Simulation summary

Formula	System	Functional	Remark	Result
bare Ru(0001) surface	reaction [C6H13S]* + Hf(NMe2)4 → NMe2* + [C6H13S]Hf(NMe2)3 (Hf(NMe2)4 = tetrakis(dimethylamido)hafnium) at a full inhibitor layer of hexanethiol (bound by HexSH → C6H13S* + ½ H2; 5.7 per nm²), cell footprint 1.57 nm²	rev-vdW-DF2//r²SCAN+rVV10	not checked against measurements; from a constrained structure, not a true saddle	ΔE‡ relative to the separated reactants 7.47 eV; surface reaction barrier starting from the adsorbed state 7.88 eV
amorphous Si3N4	reaction Si-N + NH3 → Si-NH2 + H-N of one molecule with one Si-N bond, at one 1.65 Å bond picked for a low transition state and for a low product, with the attacked Si bonded to 4 N, and the leaving N to 3 Si at angles of 118° and 132° to the bond	PBE0-D3(BJ) on r²SCAN+rVV10 geometries	barely checked against measurements; a learned potential made the glass; probably about 0.2 eV too low, to judge by coupled cluster on molecules; the attacked bond doesn't fully break	energy of the transition state with respect to the separated reactants (free molecule and glass) 0.41 eV; energy barrier relative to the most stable pre-reaction complex at the bond 1.32 eV
amorphous SiO2 with 4.1 OH per nm²	reaction [C2F3O2]* + MoO2Cl2 → Cl* + [C2F3O2]MoO2Cl at a full inhibitor layer of CF3COOH (bound by CF3COOH + OH* → C2O2F3* + H2O; 3.4 per nm²), 1.45 nm² cell	optB88-vdW//r²SCAN+rVV10	not checked against measurements; one patch of a glass that a learned potential made; the slab has a lower form	ΔE‡ relative to the separated reactants 1.17 eV; surface reaction barrier starting from the adsorbed state 1.71 eV; energy of the adsorbed products relative to the separated reactants -0.15 eV; reaction energy from the separated reactants to the separated products 0.75 eV
bare W(110) surface	reaction HfCpCl3 → Hf(C5H5)Cl2* + Cl* (HfCpCl3 = trichloro(cyclopentadienyl)hafnium) at a full inhibitor layer of acetylacetone (enol) (bound by Hacac → C5H7O2* + ½ H2; 2.7 per nm²), cell footprint 1.48 nm²	r²SCAN+rVV10	not checked against measurements; from a constrained structure, not a true saddle	ΔE‡ relative to the separated reactants 1.11 eV; surface reaction barrier starting from the adsorbed state 1.68 eV
amorphous Al2O3 with 7.2 OH per nm²	reaction O-H* + MoO2Cl2 → O-MoO2Cl* + HCl at a full inhibitor layer of 1,2,4-triazole (bound by triazole + OH* → C2H2N3* + H2O; 2.7 per nm²), less one molecule per cell,, 1.11 nm² cell	r²SCAN+rVV10	not checked against measurements; one patch of a glass that a learned potential made; the slab has a lower form	ΔE‡ relative to the separated reactants -0.77 eV; surface reaction barrier starting from the adsorbed state 0.66 eV; reaction energy from the separated reactants to the separated products -0.74 eV